intermetallic Ta4Ru(121) surface (I4/m, No. 87) by r2SCAN → γ_surf 2.8 J m-2
Sr2ZrPt7Ge3 (strontium zirconium platinum germanide) (I-4m2, No. 119), (001) slab by r2SCAN → γ_surf 1.1 J m-2
scheelite-type CaZnF4(114) surface by r2SCAN → γ_surf 0.7 J m-2
Sc5Sb4Te (Immm), (010) surface by r2SCAN+rVV10 → γ_surf 0.7 J m-2
BaO3 (Aea2), (120) surface by r2SCAN+rVV10 (remark: may be polar) → γ_surf 0.8 J m-2
Ba5Ir6O18 (barium iridium oxide) (Im-3, No. 204), (100) slab by r2SCAN (remark: perhaps lowered by a distortion) → γ_surf 0.9 J m-2
RbCu3Se2 (P-3m1), (10-13) surface by r2SCAN → γ_surf 0.3 J m-2
scheelite-type KTcO4(101) surface (I4_1/a, No. 88) by r2SCAN → γ_surf 0.2 J m-2